Calculated properties

| Crystal | Symmetry | Case | Method | Remark | Result |
|---|---|---|---|---|---|
| Ba2Sc2O5 | Ima2 | neutral O vacancy (6-fold site), 36-atom cell | r2SCAN+D3(BJ) | - | net spin magnetization integrated over the cell 2 μ_B; largest atomic spin magnetic moment 0.036 μ_B |
| orthorhombic Sn<sub>2</sub>MgO<sub>3</sub> | Pmmn, orthorhombic | neutral O vacancy defect (2-fold site), 24-atom host supercell | LDA | - | net spin magnetization integrated over the cell 0.000 μ_B; largest atomic spin magnetic moment 0.000 μ_B |
| monoclinic Al<sub>6</sub>Ga<sub>2</sub>As<sub>5</sub>Sb<sub>3</sub> | Cm, monoclinic | neutral Sb vacancy defect (site 1 of 3), 48-atom host supercell | HSE06 | doubtful | net spin magnetization integrated over the cell 1 μ_B |
| orthorhombic MnGdGe<sub>2</sub>O<sub>7</sub> | Cmme, orthorhombic | Se atom occupying an O lattice site (next to 2 Ge), 1 out of 28 | optB88-vdW+U | - | net spin magnetization integrated over the cell 44 μ_B; largest atomic spin magnetic moment 6.841 μ_B |
| trigonal MoNbSeTe<sub>3</sub> | P3m1, trigonal | Sb atom occupying a Nb lattice site, 1 out of 4 | HSE06 | - | net spin magnetization integrated over the cell 0.000 μ_B; largest atomic spin magnetic moment 0.000 μ_B |
| monoclinic CuCaF<sub>5</sub> | C2/c, monoclinic | Sc atom occupying a Ca lattice site, 1 out of 4 | WC | not the ground state; doubtful: the moment doesn't fit the electron count, so bands are partly filled on this k-mesh | net spin magnetization integrated over the cell 5.998 μ_B; largest atomic spin magnetic moment 0.924 μ_B |
| triclinic Sn<sub>3</sub>Zr<sub>2</sub>S<sub>7</sub>Se<sub>3</sub> | P1, triclinic | Nb atom occupying a Zr lattice site (next to 6 S), 1 out of 4 | PBE0 | - | net spin magnetization integrated over the cell 1 μ_B; largest atomic spin magnetic moment 0.597 μ_B |
| SrMnBi2 | C2 | neutral Bi vacancy (8-fold site), 32-atom cell | PBEsol | doubtful | net spin magnetization integrated over the cell 0.000 μ_B; largest atomic spin magnetic moment 3.872 μ_B |